First-principles data

Cu8Mg4Ge4SbTe15 [Cm] / HSEsol / formation energy: -0.34 eV/atom